Simulation summary

According to GGA-PBEsol, adsorbed atomic H on the (111) surface of aluminum [Fm-3m] (unreconstructed stepped (332) surface, 13.1 Å wide terraces, close-packed B steps with triangular microfacets, H adsorbed in hcp hollows at the step every 8.5 Å, each bound to 1 edge Al and 2 terrace Al) (remark: not checked against measurements; on a coarse k-mesh; may be a saddle) has an E − E(most stable step site) of 0.30 eV.